| Formula | System | Functional | d_min(C–Ru), adsorbate C to surface Ru [Å] | Longest C–H bond in the adsorbed species [Å] |
|---|---|---|---|---|
| CH3 adsorbed on PF3-precovered Ru(0001) with 2.9 PF3 per nm² | 1.02 nm² of surface per periodic cell | rev-vdW-DF2 | 2.29 | 1.13 |